Calculated properties

Formula  Space group  Case  measured  Theory  Remark  Result
Fe5Si3  P63/mcm  Ni substituting for Si, 1 in 12  -  DFT-LDA  doubtful: it includes the strain energy of another functional's geometry  substitutional energy 2.33 eV
triclinic MgLa4N  P-1, triclinic  C_N center, 1-in-6 replacement  -  DFT-LDA  -  density of electronic states g(E) within roughly 0.4 eV on either side of the Fermi level 1.020 states/eV per atom
La2Sn5  P2/m  neutral N interstitial, 28-atom cell  -  HSE06 hybrid DFT  -  density of electronic states g(E) within roughly 0.4 eV on either side of the Fermi level 0.409 states/eV per atom
tetragonal Zr4NiGe  I422, tetragonal  neutral C_i center, supercell size: 24 atoms  -  r2SCAN meta-GGA  -  displacement d_max of the most displaced host atom 0.417 Å
orthorhombic Ta3WIr4  Pmmm, orthorhombic  Ag_Ir center (next to 4 Ir and 8 Ta), 1-in-16 replacement  -  HSE06 hybrid DFT  -  substitutional energy 2.28 eV
hexagonal ZrSeTe  P63mc, hexagonal  -  -  rVV10  -  volume 29.3 Å^3/atom
rhombohedral ordered InP0.8As0.2  R-3m, rhombohedral  -  -  PET-MAD-S 1.6 (machine-learned potential)  -  formation energy per atom -0.11 eV atom⁻¹
cubic PdAl2  Fm-3m, cubic  Ru_Al center, 1-in-32 replacement  -  r2SCAN+D3(BJ)  doubtful  density of electronic states g(E) within roughly 0.4 eV on either side of the Fermi level 0.378 states/eV per atom
trigonal LiLaAg2P2  P-3m1, trigonal  -  -  DFT (PBEsol)  -  formation energy per atom -0.75 eV atom⁻¹
BaHfAs2  P63/mmc  neutral Hf vacancy, 32-atom cell  -  HSE06 hybrid DFT  -  density of electronic states g(E) within roughly 0.4 eV on either side of the Fermi level 0.253 states/eV per atom
monoclinic Mg2CdO3  Cc, monoclinic  neutral V_Mg center (site 2 of 2), supercell size: 36 atoms  -  MS1  -  net spin magnetisation per cell 2 Bohr magnetons; maximum local spin moment 0.484 Bohr magnetons
trigonal LaVN2(10-10) surface  P3121, trigonal  film thickness 11.2 Å  -  HSE06 hybrid DFT  -  density of electronic states g(E) within roughly 0.2 eV on either side of the Fermi level 0.221 states/eV per atom; spin polarization ratio near the Fermi energy 44.51 %; maximum local spin moment 1.133 Bohr magnetons
monoclinic Li5CuO4(100) surface  C2/m, monoclinic  film thickness 8.9 Å  -  DFT (PBEsol)  -  ionization energy 5.51 eV
tetragonal Ta3S2  I4/mmm, tetragonal  -  -  r2SCAN+D3(BJ)  -  density of electronic states g(E) within roughly 0.4 eV on either side of the Fermi level 0.469 states/eV per atom
monoclinic TeSe2  C2, monoclinic  free-standing 2D crystal, thickness of 2 layers  -  DFT-LDA  -  harmonic average of the effective mass of holes over crystal directions 0.620 mₑ
trigonal K2RuF6  P-3m1, trigonal  neutral V_F center, supercell size: 27 atoms  -  r2SCAN meta-GGA  doubtful: the cells may be in different spin or electronic states, so their differences needn't come from the stated change  density of electronic states g(E) within roughly 0.4 eV on either side of the Fermi level 0.235 states/eV per atom
SrMg2Rh  R3m  -  -  DFT (PBEsol)  -  Debye temperature Θ_D from the average sound velocity 234.4 K
tetragonal V8Au(101) surface  I4/mmm, tetragonal  film thickness 8.7 Å  -  r2SCAN meta-GGA  -  vacuum work function 3.72 eV
YGa2AlN4  Pmm2  -  -  DFT (PBEsol)  -  bulk modulus B 157 GPa
rhombohedral Ga8PAs4Sb3  R3m, rhombohedral  neutral V_Ga center (site 7 of 8), supercell size: 48 atoms  -  DFT (PBEsol)  doubtful  net spin magnetisation per cell 0.070 Bohr magnetons; maximum local spin moment 0.009 Bohr magnetons
rhombohedral Ba4N2HBr  R-3m, rhombohedral  -  -  DD-PBE0  -  calculated widest DOS gap near the Fermi level E_F 2.295 eV; calculated HOMO-LUMO gap 2.295 eV
cubic MnAl  Pm-3m, cubic  -  a = 2.98 Å (CsCl type)  r2SCAN meta-GGA  -  cell length a 3.027 Å
monoclinic Ti4C2O(001) surface  C2/m, monoclinic  film thickness 13.9 Å  -  r2SCAN meta-GGA  -  surface energy σ 2.30 J/m^2
tetragonal La2Rh4GaSn3  P-4m2, tetragonal  neutral V_Sn center (5-fold site), pure-element reservoirs, 30-atom supercell  -  PET-OMAD-S (machine-learned potential)  -  defect formation enthalpy ΔH_f 1.85 eV
Ra2TeH2  I4/mmm  -  -  PET-MAD-S 1.6 (machine-learned potential)  -  lowest optical phonon frequency at Γ (imaginary shown as negative) 54.26 cm⁻¹
tetragonal NaAgInGaTe4  I-4, tetragonal  -  -  DFT-LDA  -  enthalpy of mixing ΔH_mix from the I-42m end members NaAgIn2Te4 and NaAgGa2Te4 -2.023 meV atom⁻¹
trigonal AuPd2InSn2(11-20) surface  P-3m1, trigonal  film thickness 4.6 Å  -  PET-MAD-S 1.6 (machine-learned potential)  -  surface energy σ 0.72 J/m^2
hexagonal LaB4C4  P-6m2, hexagonal  -  -  HSE06 hybrid DFT  doubtful: the cell and its end members may not have kept one structure  enthalpy of mixing ΔH_mix from the P6/mmm end members LaC8 and LaB8 -390.3 meV atom⁻¹
cubic LiSr4Nb3O12  Im-3m, cubic  -  -  mBEEF  -  formation energy per atom -3.10 eV atom⁻¹
monoclinic Ag2HgGeSSe3(010) surface  Cm, monoclinic  film thickness 12.4 Å  -  WC  doubtful: it includes the strain energy of another functional's geometry  surface energy σ 0.42 J/m^2
ordered Sb2S0.5Te2.5  -  neutral V_Sb center (site 3 of 4) in a sheet, supercell size: 20 atoms  -  HSE06 hybrid DFT  doubtful  vacuum work function 5.40 eV
tetragonal YPd2Si2(100) surface  I4/mmm, tetragonal  film thickness 6.1 Å  -  HSE06 hybrid DFT  -  density of electronic states g(E) within roughly 0.2 eV on either side of the Fermi level 0.482 states/eV per atom